Formula; System; Method; Remark; Result
shorted Hf₀.₅Zr₀.₅O₂ FeCAP (Pca21 phase, (001) orientation) with TaC(110) on both sides; 8 cation planes thick, ordered alloy, rock-salt TaC strained to fit the film, abrupt single-domain model, polarization counted from cubic fluorite, at the interface that the polarization points toward; r2SCAN+rVV10; "not checked against measurements; the film reconstructed here"; "distance between the film's outermost cation plane and the first electrode plane 2.14 Å; buckling of the first electrode layer 0.46 Å; net charge of the nearer electrode half by Bader partitioning, normalised to interface area 0.45 e/nm²; average Bader charge of the film's outermost O atoms -1.34 e; height of the film's outermost O atom relative to its last cation plane 0.83 Å"
wurtzite-phase ZnO (0001) layer between two grounded Mo-terminated MoN (0001) contacts; 8 cation planes thick, NiAs-type MoN strained to fit the film, single domain, at the interface that the polarization points away from; r2SCAN+rVV10; "not checked against measurements; an interface reacted"; "distance between the film's outermost cation plane and the first electrode plane 2.75 Å; buckling of the first electrode layer 0.08 Å; net charge of the nearer electrode half by Bader partitioning, normalised to interface area 7.64 e/nm²; average Bader charge of the film's outermost O atoms -1.18 e; height of the film's outermost O atom relative to its last cation plane 1.48 Å"
a shorted capacitor of tetragonal (P4mm) PbZr0.5Ti0.5O3 (001) between Ir-ended IrAl(001) electrodes; 17 cation planes thick, ending in (Zr,Ti)O2, ordered alloy, CsCl-type IrAl strained to fit the film, abrupt single-domain model, at the interface that the polarization points away from; r2SCAN+rVV10; "not checked against measurements; the electrode is strained by up to 5.7%"; "distance between the film's outermost cation plane and the first electrode plane 2.35 Å; buckling of the first electrode layer 0.00 Å; net charge of the nearer electrode half by Bader partitioning, normalised to interface area 1.66 e/nm²; average Bader charge of the film's outermost O atoms -1.17 e; height of the film's outermost O atom relative to its last cation plane 0.27 Å"
a shorted capacitor of tetragonal (P4mm) PbTiO3 (001) between O-ended IrO2(110) electrodes; 11 cation planes thick, ending in TiO2, rutile IrO2 strained to fit the film, abrupt single-domain model, at the interface that the polarization points away from; r2SCAN+rVV10; "not checked against measurements; an electrode reconstructed; the film reconstructed here"; "distance between the film's outermost cation plane and the first electrode plane 1.89 Å; buckling of the first electrode layer 0.10 Å; net charge of the nearer electrode half by Bader partitioning, normalised to interface area 0.34 e/nm²; average Bader charge of the film's outermost O atoms -1.01 e; height of the film's outermost O atom relative to its last cation plane 1.05 Å"
short-circuited Al/PbZr₀.₅Ti₀.₅O₃/Al heterostructure (tetragonal P4mm film, all layers (001)-oriented); 16 cation planes thick, ending in (Zr,Ti)O2 below and PbO above, ordered alloy, fcc Al strained to fit the film, abrupt single-domain model, polarized away from the top interface, at the interface that the polarization points away from; r2SCAN+rVV10; not checked against measurements; "distance between the film's outermost cation plane and the first electrode plane 2.73 Å; buckling of the first electrode layer 0.85 Å; net charge of the nearer electrode half by Bader partitioning, normalised to interface area 4.68 e/nm²; average Bader charge of the film's outermost O atoms -1.50 e; height of the film's outermost O atom relative to its last cation plane 0.73 Å"
wurtzite Ga₀.₆₇Sc₀.₃₃N(0001) capacitor with shorted CoAl(110) electrodes; 8 cation planes thick, ordered alloy with zigzag chains of the rarer cation, CsCl-type CoAl strained to fit the film, abrupt single-domain model, at the interface that the polarization points toward; r2SCAN+rVV10; "not checked against measurements; the electrode is strained by up to 6.6%"; "distance between the film's outermost cation plane and the first electrode plane 2.48 Å; buckling of the first electrode layer 0.22 Å; net charge of the nearer electrode half by Bader partitioning, normalised to interface area -1.75 e/nm²; average Bader charge of the film's outermost N atoms -1.65 e; height of the film's outermost N atom relative to its last cation plane -0.62 Å"
shorted metal-ferroelectric-metal structure of Pca2_1 Hf₀.₅Zr₀.₅O₂(001) with Ti-terminated TiN(111) as top and bottom electrodes; 8 cation planes thick, ordered alloy, rock-salt TiN strained to fit the film, abrupt single-domain model, polarization counted from cubic fluorite, with Al in place of the metal of the electrode's first plane at its top interface, polarized away from the top interface, at the interface that the polarization points toward; r2SCAN+rVV10; "not checked against measurements; the film became distorted at an interface; the film reconstructed here"; "distance between the film's outermost cation plane and the first electrode plane 2.61 Å; buckling of the first electrode layer 0.18 Å; net charge of the nearer electrode half by Bader partitioning, normalised to interface area 5.62 e/nm²; average Bader charge of the film's outermost O atoms -1.42 e; height of the film's outermost O atom relative to its last cation plane 1.56 Å"
Pca2_1 Hf₀.₅Zr₀.₅O₂(001) ferroelectric capacitor with Si-terminated CoSi₂(001) electrodes under short-circuit boundary conditions; 8 cation planes thick, ordered alloy, fluorite-type CoSi2 strained to fit the film, abrupt single-domain model, polarization counted from cubic fluorite, with 1/2 F added for each outermost cation at its top interface, polarized away from the top interface, at the interface that the polarization points away from; r2SCAN+rVV10; "not checked against measurements; the electrode is strained by up to 5.1%; an electrode reconstructed"; "distance between the film's outermost cation plane and the first electrode plane 3.01 Å; buckling of the first electrode layer 0.21 Å; net charge of the nearer electrode half by Bader partitioning, normalised to interface area 6.94 e/nm²; average Bader charge of the film's outermost F atoms -0.89 e; average Bader charge of the film's outermost O atoms -1.48 e; height of the film's outermost F atom relative to its last cation plane 1.42 Å"